First-principles data

Formula  Space group  System  Theory  Result
CoCu intermetallic  P3m1, No. 156  -  MACE-MPA-0 (machine-learned potential)  volume 11.4 Å³/atom
FePtNi intermetallic  P3m1, No. 156  -  r2SCAN meta-GGA  electronic density of states near the Fermi level (within about 0.2 eV) 0.800 states/eV per atom; ⟨vF⟩ 4.300 10⁵ m/s; spin polarisation near the Fermi level -58.49 %; maximum local spin moment 3.108 μ_B
LaPd₂Ge₂ (lanthanum palladium germanide)  I4/mmm, No. 139  -  PET-MAD-S 1.6 (machine-learned potential)  volume 19.3 Å³/atom
LaIrIn5  P4/mmm  -0.8% biaxial strain in the (001) plane  DFT (PBEsol)  electronic density of states near the Fermi level (within about 0.2 eV) 0.324 states/eV per atom; strain energy Es 1.403 meV atom⁻¹; average in-plane stress (tensile positive) -1.184 GPa
TiSSe  P3m1, No. 156  -  r2SCAN+rVV10  volume 20.7 Å³/atom
Fe2Co2N  P4/mmm  at 10 GPa  WC  magnetization M 1.48 μB/atom
TiTa intermetallic  Cmmm, No. 65  -  EAM (force field)  bulk modulus B 138 GPa
layered perovskite Li₂La₂Ti₃O₁₀  -  +1.5% (110) biaxial strain  PET-OMat-S+D3(BJ) (machine-learned potential)  volume 11.6 Å³/atom